{"formula": "ordered InP₀.₇₅As₀.₂₅", "sg": "P3m1", "case": "+1.6% strain applied along the [0001] axis", "xc": "PBEsol+D3", "energy relative to the unstrained cell [meV/atom]": 2.356, "uniaxial stress, positive in tension [GPa]": 1.806}